Computed values

(11$\bar{2}$0) hexagonal perovskite rubidium cobalt trichloride surface (space group P6$_3$/mmc), 10.4 Å slab / r²SCAN (remark: doubtful: the run may have ended in a false, metastable or unconverged electronic or spin state) / VBM depth below vacuum 5.67 eV
(100) Zr$_4$N$_5$ surface (space group I4/m), 7.2 Å slab / HSE06 / theoretical bandgap energy 0.00 eV
Cu$_2$HfSe$_3$ (space group P2$_1$/m) / HSE06 / median of the optical transition energies 4.511 eV
Sc2AuAl3 (space group P63/mmc), (10-10) surface, 4.6 Å film / BEEF-vdW (remark: doubtful: it includes the strain energy of another functional's geometry) / E$_{surf}$ 1.39 J m-2
HfWSi (space group Pnma), Sb$_{Si}$, sublattice concentration 1/8 / PET-OMat-S (machine-learned potential) / substitutional energy 2.05 eV
inverse trirutile Cr$_2$WO$_6$, neutral W$_{Cr}$, supercell size: 36 atoms, reference: pure elements / r2SCAN-L (remark: not the ground state; doubtful: it includes the strain energy of another functional's geometry) / defect formation energy 1.48 eV
Ti$_2$Mo$_2$C$_3$ (space group R$\bar{3}$m), neutral v$_{Mo}$, 28-atom supercell / HSE06 / mean density of states in a window of roughly ±0.4 eV centred on E$_F$ 0.275 states/eV per atom
(110) TaRhAl$_2$ surface (space group P4/mmm), 12.4 Å slab / SOGGA (remark: doubtful: it includes the strain energy of another functional's geometry) / E$_{surf}$ 2.37 J m-2